Calculated properties

According to r²SCAN, Ir$_7$NiSi$_8$ (space group Pm, No. 6) has a net spin moment of 0.00 μ_B/atom. According to HSE06, BeCu$_2$SiO$_4$ (space group Pc, No. 7) has a calculated E$_{gap}$ of 2.50 eV. According to r²SCAN, ScC$_6$As (space group P6$_3$mc, No. 186) has a D$_{calc}$ of 2.12 g cm⁻³, an E$_{hull}$ (compound itself excluded from the hull) of 1151 meV/atom and a crystal binding energy relative to isolated atoms of 5.82 eV/atom. At the r²SCAN level, SnGe3B12 (space group Imm2) shows a D$_{calc}$ of 4.37 g cm⁻³, an E$_{hull}$ (compound itself excluded from the hull) of 39 meV/atom and a crystal binding energy relative to isolated atoms of 5.55 eV/atom. At the r²SCAN level, VAuCu$_2$Se$_4$ (space group P3$_1$, No. 144) shows a D$_{calc}$ of 6.14 g cm⁻³, an E$_{hull}$ (compound itself excluded from the hull) of 38 meV/atom and a crystal binding energy relative to isolated atoms of 3.73 eV/atom. According to r2SCAN+rVV10, Ta$_{13}$RhO$_{34}$ (space group P-1, No. 2) has a mean atomic volume of 11.7 Å3/atom. According to r²SCAN, Ca$_3$SrSb$_4$S$_8$F$_4$ (space group P1, No. 1) has a D$_{calc}$ of 3.85 g cm⁻³, an E$_{hull}$ (compound itself excluded from the hull) of 3 meV/atom and a crystal binding energy relative to isolated atoms of 4.20 eV/atom. According to r2SCAN, from the optical spectrum, Zr$_{14}$Al$_3$Ca$_2$N$_{19}$ (space group R3m, No. 160) has an ω$_p$,intra of 1.52 eV. According to r2SCAN+rVV10, the (011) surface of Na2PdTeSe (space group Imm2) has an E$_{surf}$ of 0.29 J/m2. According to r²SCAN, Co2Al4O9 (space group P-3c1) has a formation energy per atom of -2.62 eV/atom. At the r2SCAN+rVV10 with independent particles and HSE06's gap, at long wavelengths level, AuKRbSb (space group Pmmn, No. 59) shows a Δn(ω→0) in the IPA of 0.584 and a long-wavelength refractive index (IPA) of 2.72. At the PBEsol level, HfSc$_2$MgDy$_6$S$_{14}$ (space group P2/m, No. 10) (compare: mixture) (remark: 4f levels left out) shows a PBEsol equilibrium volume of 20.42 Å3/atom and a PBEsol formation enthalpy ΔH$_f$ at 0 K of -2.003 eV/atom. According to r2SCAN+rVV10, TlTbSe2 (space group R-3m) has a shear modulus μ of 27 GPa and a Young's modulus of 68 GPa. According to r2SCANh, of the electrons alone, at long wavelengths, Lu$_4$Li$_3$KSi$_4$O$_{16}$ (space group P1, No. 1) has a refractive index n of 1.708 and an optical birefringence of 0.036. According to r²SCAN, Al$_7$Be (space group Fm-3m, No. 225) has a net spin moment of 0.00 μ_B/atom. At the r2SCAN+rVV10 level, DyCsSb$_2$Te$_5$ (space group Pnma, No. 62) shows a formation energy per atom of -0.80 eV/atom. According to r²SCAN, Ga$_2$NaAs$_2$ (space group R-3m, No. 166) has a transport spin polarisation P$_t$ (negative for minority spin) of 0.00 %, a lowest plasma frequency ω$_p$ along any direction of 1.16 eV, a ħω_p (largest principal component) of 2.91 eV, a product of bulk resistivity and electron mean free path of 43.9 10⁻¹⁶ Ω m², a resistivity times electron mean free path along the axis where the product is smallest of 32.0 10⁻¹⁶ Ω m² and a ρ × λ (worst-case axis) of 173.9 10⁻¹⁶ Ω m². According to phonons alone in r2SCAN, at 300 K, Nb$_2$N (space group P-3m1, No. 164) (spin-orbit: if heavy) has a ρ$_{ph}$(300 K) of 17.53 μΩ·cm and an electron mean free path λ at 300 K (r2SCAN, with any SOC correction) of 6.1 nm. Experimentally, Nb2N (β, hexagonal close-packed, P63/mmc) has a resistivity of 142 μΩ cm. At the r2SCAN+D4 level, HgBi$_2$Se$_2$S$_2$ (space group R-3m, No. 166) shows a mean atomic volume of 26.0 Å3/atom. According to derived from AMSET without the carriers' screening of phonons (r2SCAN's bands fitted to HSE06's, with spin-orbit coupling), and from the phonons' Boltzmann equation (r2SCAN), Pt$_2$SrAs$_2$ (space group P2$_1$/c, No. 14) (temperature: 300) has a peak n-type ZT at 600 K with the lattice thermal conductivity scaled from 300 K of 0.45. At the Meep, on r2SCAN with the gap of G0W0@r2SCAN level, TaTiCaLiO$_6$ (space group P4$_2$/n, No. 86) (gap: G0W0, wavelength: 365, pitch: 164, height: 292) shows a flat-lens zone efficiency at λ = 365 nm of 74 %. According to PBEsol, Ti$_2$ScB$_6$ (space group P6/mmm, No. 191) has an intrinsic resistivity at 300 K of 7.2 μΩ·cm. At the PBEsol level, BeScSi (space group P6$_3$/mmc, No. 194) shows an intrinsic resistivity at 300 K of 16.5 μΩ·cm. At the r2SCAN+rVV10 level, Ba$_7$O$_6$ (space group P-3m1, No. 164) shows a K$_0$ of 54 GPa. According to r²SCAN, TiNiTe$_2$ (space group P-3m1, No. 164) (nonmagnetic calculation) has a D$_{calc}$ of 7.47 g cm⁻³, a crystal binding energy relative to isolated atoms of 3.95 eV/atom and a total density of states (TDOS) at E$_F$ of 0.362 per eV per atom. According to r²SCAN, Cs8KYZr3Sb4As4 (space group C2) has a formation energy per atom of -0.80 eV/atom. At the PBEsol level, Zr$_2$Si (space group I4/mcm, No. 140) shows a shear modulus μ of 93 GPa and a Young's modulus of 226 GPa. According to r2SCAN+rVV10, the (11-23) facet of Al$_4$GaAs$_5$ (space group R3m, No. 160) has an E$_{surf}$ of 1.06 J/m2. According to r2SCAN with the coupling to phonons, MoV$_3$NbTi (space group R3m, No. 160) (spin-orbit: if heavy) has an electronic heat capacity coefficient calculated with r2SCAN, after any correction for spin-orbit interaction of 35.19 mJ/(mol K²). According to Boltzmann equation in PET-OMat, on a structure that the potential relaxed and DFT didn't, VBa$_2$SbO$_6$ (space group Fm-3m, No. 225) (temperature: 300, grain: 50) has a proportion of lattice thermal conductivity due to interband phonon tunnelling at 300 K (Boltzmann transport, machine-learned interatomic potential) of 8.00 %, a MLIP-BTE ratio of four-phonon to total scattering for heat-conducting modes at T = 300 K of 7.3 %, a mean free path above which phonons carry half of the heat at 300 K (Boltzmann transport, machine-learned potential) of 14.0 nm, a κ$_{ph}$(300 K) along a from Boltzmann transport with a machine-learned force field of 5.01 W/(m·K), a BTE-calculated LTC along the b axis at 300 K using a machine-learning force field (MLFF) of 5.01 W/(m·K) and a c-axis phonon thermal conductivity κ$_{ph}$ at T = 300 K (Boltzmann transport equation, MLFF) of 5.01 W/(m·K). At the r²SCAN level, the (10-14) surface of Ti2CO (space group R-3m) shows an E$_{surf}$ of 1.66 J/m2. According to r2SCAN+rVV10, AlGaTe$_2$ (space group R3m, No. 160) has a D$_{calc}$ of 4.75 g cm⁻³, an E$_{hull}$ (compound itself excluded from the hull) of 2 meV/atom and a crystal binding energy relative to isolated atoms of 3.38 eV/atom.